Simulation summary

Task: estimate the SevenNet-l3i5 (machine-learned potential) result for a (1 0 1)-oriented surface of tetragonal intermetallic Ti4Co5Ag (P4/mmm, tetragonal) (slab thickness = 11.7 Å).
Answer: surface energy 1.9 J/m²

Q: What does BLYP give for a (0 0 1)-oriented surface of tetragonal scandium hafnium nitride ScHf4N4 (I4/m, tetragonal) (slab thickness = 9.0 Å) (remark: doubtful: it includes the strain energy of another functional's geometry)?
A: The surface energy is 1.2 J/m².

Q: What does DFT-HSE06 give for a (10-10)-oriented surface of hexagonal intermetallic YNiSn (P-62m, hexagonal) (slab thickness = 18.7 Å) (remark: doubtful: it includes the strain energy of another functional's geometry)?
A: The surface energy is 1.5 J/m².

Q: What does DFT (LDA) give for the (11-20) surface of PbSnTe2 (R3m) (8.8 Å film) (remark: doubtful: it includes the strain energy of another functional's geometry)?
A: The surface energy is 0.4 J/m².

Task: estimate the DFT-r2SCAN result for a (0 0 1)-oriented surface of monoclinic intermetallic V4Rh (C2/m, monoclinic) (slab thickness = 10.5 Å).
Answer: surface energy 3.0 J/m²

Task: estimate the DFT-r2SCAN result for a (1 1 0)-oriented surface of orthorhombic cesium platinum nickel selenide Cs2Pt2NiSe4 (Fmmm, orthorhombic) (slab thickness = 11.3 Å).
Answer: surface energy 0.8 J/m²

Task: estimate the HISS result for a (1 1 0)-oriented surface of tetragonal intermetallic Ta5Ru3 (P4/mmm, tetragonal) (slab thickness = 9.0 Å) (remark: doubtful: it includes the strain energy of another functional's geometry).
Answer: surface energy 2.8 J/m²

Q: What does MS-B86bl give for a (0 0 1)-oriented surface of cubic platinum bismuth sulfide PtBiS (P213, cubic) (slab thickness = 9.4 Å) (remark: doubtful: it includes the strain energy of another functional's geometry)?
A: The surface energy is 0.4 J/m².

Q: What does PET-OMAD-S (machine-learned potential) give for a (1 1 0)-oriented surface of tetragonal intermetallic TiRh5Ga4 (P4/mmm, tetragonal) (slab thickness = 6.2 Å)?
A: The surface energy is 1.5 J/m².

Task: estimate the DFT (LDA) result for the (100) surface of CaTiN2 (Pmmn) (3.6 Å film) (remark: doubtful: it includes the strain energy of another functional's geometry).
Answer: surface energy 1.3 J/m²

Task: estimate the DFT-HSE06 result for a (0 1 0)-oriented surface of orthorhombic lithium aluminum selenide LiAlSe2 (Pna21, orthorhombic) (slab thickness = 16.5 Å).
Answer: surface energy 0.5 J/m²

Task: estimate the DFT-HSE06 result for the (110) surface of MgHf3N (Cmcm) (12.5 Å film) (remark: doubtful: it includes the strain energy of another functional's geometry).
Answer: surface energy 2.2 J/m²

Q: What does DFT-PBEsol give for a (0 0 1)-oriented surface of orthorhombic BiF2Cl (Cmcm, orthorhombic) (slab thickness = 3.6 Å)?
A: The surface energy is 0.3 J/m².

Q: What does DFT-PBEsol give for a (10-10)-oriented surface of hexagonal gallium aluminum antimonide Ga2AlSb3 (P63mc, hexagonal) (slab thickness = 7.5 Å)?
A: The surface energy is 0.5 J/m².

Task: estimate the DFT-PBEsol result for a (11-20)-oriented surface of rhombohedral Ru (R-3m, rhombohedral) (slab thickness = 6.7 Å).
Answer: surface energy 3.6 J/m²

Q: What does optB86b-vdW give for a (1 1 0)-oriented surface of tetragonal intermetallic RhPt2Al3 (P4/mmm, tetragonal) (slab thickness = 4.1 Å) (remark: doubtful: it includes the strain energy of another functional's geometry)?
A: The surface energy is 1.8 J/m².

Q: What does DFT (LDA) give for the (100) surface of BaMgBiF (P4/nmm) (13.9 Å film) (remark: doubtful: it includes the strain energy of another functional's geometry)?
A: The surface energy is 0.6 J/m².

Q: What does r²SCAN+SOC give for a (11-20)-oriented surface of rhombohedral ZnLaPS (R-3m, rhombohedral) (slab thickness = 4.3 Å) (remark: doubtful: it includes the strain energy of another functional's geometry)?
A: The surface energy is 0.5 J/m².

Task: estimate the DFT (LDA) result for the (100) surface of Al6PAs5 (C2) (6.0 Å film) (remark: doubtful: it includes the strain energy of another functional's geometry).
Answer: surface energy 1.0 J/m²

Q: What does SevenNet-0 (machine-learned potential) give for the (100) surface of BaFeRhAs2 (I-4m2) (6.0 Å film)?
A: The surface energy is 0.9 J/m².

Task: estimate the PET-OMat-S (machine-learned potential) result for the (100) surface of IrNi (I41/amd) (7.3 Å film).
Answer: surface energy 2.6 J/m²

Task: estimate the HISS result for a (11-20)-oriented surface of hexagonal scandium nitride Sc2N (P63mc, hexagonal) (slab thickness = 6.4 Å) (remark: doubtful: it includes the strain energy of another functional's geometry).
Answer: surface energy 1.7 J/m²

Q: What does DFT-r2SCAN give for a (0 1 0)-oriented surface of orthorhombic silver fluoride AgF2 (Pbcn, orthorhombic) (slab thickness = 5.3 Å)?
A: The surface energy is 0.7 J/m².

Q: What does DFT-PBEsol give for a (11-20)-oriented surface of rhombohedral intermetallic Ni3Ag3Sn2 (R-3m, rhombohedral) (slab thickness = 8.7 Å)?
A: The surface energy is 1.1 J/m².